Task: estimate the HSE06@PBE result for trigonal HfPtS₂Se₂ (P3m1).
Answer: computed band gap 1.0 eV